Simulation summary

Q: What does PET-OMat-S (machine-learned potential) give for IrCo$_{3}$ [P$\bar{6}$m2]?
A: The formation energy is 0.04 eV atom⁻¹.

Q: What does SevenNet-0 (machine-learned potential) give for VW$_{3}$Ge$_{4}$Si$_{4}$ [Imm2] (pressure: 7.5 GPa)?
A: The volume per atom is 13.8 Å3/atom.

Task: estimate the DFT-PBEsol result for Pb3Zr2TiO9 [Pm] (+1% biaxial strain in the (001) plane).
Answer: calculated minimum direct energy gap 2.735 eV

Q: What does HSE03 give for NaLaTi$_{2}$O$_{6}$ [P4/mmm]?
A: The calculated minimum direct energy gap is 3.360 eV.

Q: What does DFT-PBEsol give for TiSi$_{5}$C$_{5}$Sn [Pm]?
A: The density of states within about 0.4 eV of the Fermi energy is 0.243 states/eV per atom.

Q: What does DFT-PBEsol give for W$_{2}$Mo$_{2}$Ge$_{3}$Si$_{5}$ [Pm]?
A: The minimum first-shell coordination distance d$_{min}$ of W is 2.595 Å and the first-shell W bond distance (max.) is 2.716 Å.

Task: estimate the DFT-PBE result for AuGaSe$_{2}$ [P3m1].
Answer: volume per atom 26.7 Å3/atom

Task: estimate the r2SCAN+D3(BJ)-ATM result for CdCl$_{2}$ [R$\bar{3}$m] ((0001) biaxial strain, ε = +1%).
Answer: E$_{strain}$ 1.074 meV per atom and half-trace of the in-plane stress tensor (compression negative) 0.682 GPa